clean (110) surface of InP, F atom (bonded to In of the surface) of reacted NF3 (split into N (on In and P), 2 × F (on P) and F (on In)), coverage 0.68 per nm²; r2SCAN ΔSCF on r2SCAN+rVV10 geometries (remark: not checked against measurements; other products may be lower); F 1s core-electron binding energy shift (ΔCEBE) relative to F bound to N in an isolated NF₃ molecule -7.10 eV; F 1s BE shift, initial-state part (reference: F bonded to N in gas-phase NF₃) -4.59 eV; final-state relaxation contribution to the F 1s chemical shift from fluorine bonded to nitrogen in the free NF₃ molecule -2.51 eV
BaF₂ [Fm3̄m], fluorite-type structure, in shear on (001) along [110], other stresses relaxed; GGA-PBEsol; Cauchy shear stress at 21% shear strain 4.54 GPa
amorphous Al₂O₃ with 7.2 F/nm², ligand transfer F* + SiCl(CH3)3 → Cl* + SiF(CH3)3, which hands Cl to a top Al atom (originally bonded to 2 O and 2 F), 1.11 nm² cell; transition-state theory on r2SCAN+rVV10 (remark: this method missed its lab check on barriers; one patch of a glass that a learned potential made; the barrier may be largely the molecule's release from another site; the surface is metastable, as it has a lower form); log10 of the gas-surface reaction rate per open site in s⁻¹ at 1 Torr and 150 °C, gas phase as the initial state -2.4; log10 of the gas-surface reaction rate per open site in s⁻¹ at 1 Torr and 250 °C, gas phase as the initial state -1.9; log10 of the gas-surface reaction rate per open site in s⁻¹ at 1 Torr and 350 °C, gas phase as the initial state -1.6; log10 of the surface reaction rate constant in s⁻¹ at 150 °C, from the adsorbed state 0.3; log10 of the surface reaction rate constant in s⁻¹ at 250 °C, from the adsorbed state 2.5; log10 of the surface reaction rate constant in s⁻¹ at 350 °C, from the adsorbed state 3.9
wurtzite GaN alloyed with Li and Si at 4.17% and 8.33% of the cation sites, respectively, stress-free, one quasi-random Ga42Si4Li2N48 cell, uniform polarization reversal through the layered hexagonal structure; DFT-LDA (remark: not checked against measurements); transition-state energy for polarization switching, relative to the initial polar state 456.1 meV per formula unit; ΔE between final and initial polarization states, E_final − E_initial, with dopants kept on their original sites -2.2 meV per formula unit; P_s = ΔP/2 along the c axis 137.9 μC/cm²
BAs [F4̄3m], in shear on (001) along [100], other stresses relaxed; r2SCAN meta-GGA; stored elastic energy under 1.4% shear deformation 1.3 meV atom⁻¹; stored elastic energy under 3.5% shear deformation 8.2 meV atom⁻¹; stored elastic energy under 7% shear deformation 32.6 meV atom⁻¹; stored elastic energy under 10.5% shear deformation 72.6 meV atom⁻¹; stored elastic energy under 14% shear deformation 127.3 meV atom⁻¹; stored elastic energy under 17.5% shear deformation 194.6 meV atom⁻¹
substitutional Ge at the Rh site of the Σ5 (310)[001] symmetric tilt grain boundary in CsCl-type RhAl, one solute atom per 0.84 nm²; RPBE (remark: not checked against measurements); Rice-Wang strengthening energy per solute atom (positive = strengthening, negative = embrittling), solute in its most stable site on either fracture surface -2.00 eV
initially bare TiN(100), after 11.2 exchanges per nm² of N for 2 O, one impact of a neutral 25 eV Ar atom, incident along the normal, on a line that passes 1.72 Å from O 0.4 Å above the top and 1.61 Å from O 0.2 Å above the top, slab at 0 K, at the moment of the greatest force on the projectile; RPBE on r2SCAN geometries (remark: not checked against measurements; one trajectory, not a mean); system potential energy measured from that of the unperturbed target and the free projectile 14.07 eV
amorphous In-Zn oxide (In:Zn = 2:1), O atom (bonded to 3 In at 2.09 to 2.12 Å), defect-free, quenched sample 6; LAK on r2SCAN geometries (remark: such values missed their lab check; a learned potential made the glass); nuclear quadrupole coupling constant C_Q of ¹⁷O 4.45 MHz
diamond-cubic Ge [Fd-3m], Bi on Ge's site next to a vacancy of Ge, at the measured lattice, charge 0, spin 1/2, about Cs symmetry, nucleus: Ge with 3 Ge at 2.46 to 2.49 Å, 3.59 Å from the atom with the most spin; r2SCAN on HSE06 geometries (remark: probably depends on the cell's size; sensitive to the k-mesh); ∫(ρ↑ − ρ↓) dV over the atom's Voronoi cell -0.013 electrons
amorphous In-Zn-O with In:Zn = 1:3, O atom (neighbours Zn at 1.97 Å (which has 4 O), Zn at 2.01 Å (4 O), In at 2.10 Å (5 O), In at 2.34 Å (6 O)), defect-free, quenched sample 5, 1 eV broadening, energy scale calibrated to ZnO's measured peak; LAK with a full core hole on r2SCAN geometries (remark: not checked against measurements; a learned potential made the glass); O K-edge absorption cross section at the 1st of 2 peaks 1.12 Mb; σ_peak (O K-edge, 2nd of 2 peaks) 0.61 Mb
Ti-substituted Pca2₁ ZrO₂, 12.5% of cation sites, (111) film at -2% biaxial strain, one quasi-random Zr28Ti4O64 cell, uniform polarization reversal with oxygen crossing the cation planes, through Pbcm; r2SCAN+rVV10; volume per cation site at the transition state 32.01 Å³; theoretical band gap (at the transition state) 3.5 eV
Nb₄N₃ [I4/mmm], iridium diffusion via vacancies, on Nb's site, paired with a vacancy of Nb; r2SCAN meta-GGA (remark: not checked against measurements; the host rearranges differently round the pair and the lone vacancy); solute–vacancy binding enthalpy at 0 K (positive when the pair is bound) 0.65 eV
baddeleyite-type HfO₂, Se_O, charge +3, spin 1/2, on the O site with 3 Hf at a mean 2.08 Å, about C1 symmetry, nucleus: O with 3 Hf at 2.07 to 2.16 Å, 2.53 Å from the atom with the most spin; HSE06 hybrid DFT (remark: this charge is never the stable one); integrated p spin density inside the atomic PAW sphere 0.093 electrons
Ru [P63/mmc], ordered alloy with Sn on 1 of 16 Ru sites, neutral Ru15Sn cell of symmetry P-6m2, in tension along [0001], other stresses relaxed; r2SCAN meta-GGA (remark: run without spin, though a magnetic state lies lower at the highest stress); transverse strain perpendicular to the loading direction and to [21̄1̄0] at 1% tensile strain -0.2 %; transverse strain perpendicular to the loading direction and to [21̄1̄0] at 2.5% tensile strain -0.6 %; transverse strain perpendicular to the loading direction and to [21̄1̄0] at 5% tensile strain -1.1 %; transverse strain perpendicular to the loading direction and to [21̄1̄0] at 7.5% tensile strain -1.5 %; transverse strain perpendicular to the loading direction and to [21̄1̄0] at 8.8% tensile strain -1.7 %; transverse strain perpendicular to the loading direction and to [21̄1̄0] at 10% tensile strain -2.0 %
diffusion of the interstitial C along the (112)[1-10] symmetric tilt grain boundary in θ-CuAl2; GGA-PBEsol (remark: not checked against measurements; some host atoms leave their sites in the lowest form); point-defect segregation energy from bulk CuAl₂ (negative if exothermic) -0.31 eV
HfZrO4 [Pc], Al on Zr's site next to Al on Zr's site, polar orthorhombic phase, Hf and Zr in alternate (001) planes, charge -1, spin 1/2, about C1 symmetry, nucleus: Al with 6 O at 1.87 to 2.04 Å, part of the defect, 1.87 Å from the atom with the most spin; HSE06 hybrid DFT (remark: this charge is never the stable one); quadrupole coupling constant C_Q(²⁷Al) -5.44 MHz; η_EFG 0.66; ∫(ρ↑ − ρ↓) dV over the atom's Voronoi cell -0.009 electrons; site-projected net spin of s character (PAW sphere) -0.003 electrons; integrated p spin density inside the atomic PAW sphere -0.005 electrons; d-orbital spin population in the atom's PAW sphere -0.001 electrons